{"formula": "rhombohedral Zr₂PtNiSn₂", "sg": "R3m", "case": "neutral Sn monovacancy (VSn) (10-fold site), 24 atoms per supercell, pure elements as reference", "xc": "PET-OMat-S (machine-learned potential)", "ΔE_f [eV]": 4.21}
{"formula": "monoclinic In₂AlPAs₂", "sg": "Cm", "case": "neutral antisite P on the As sublattice (PAs) (next to 2 Al and 2 In), 36 atoms per supercell, pure elements as reference", "xc": "r2SCAN", "remark": "doubtful: it includes the strain energy of another functional's geometry", "ΔE_f [eV]": 0.05}